We ran PET-OMat-S (machine-learned potential) on CoHfGe (space group Pnma) (biaxially strained by +3% in the (010) plane) and found that its E_strain is 17.79 meV per atom and its ⟨σ∥⟩ (tension positive) is 6.175 GPa.
When RbUO3Cl (space group P21/m) (+3% uniaxial strain along [100]) is calculated with r2SCAN+SOC, the E_strain is 2.475 meV per atom and the uniaxial stress σ (positive in tension) is 1.219 GPa.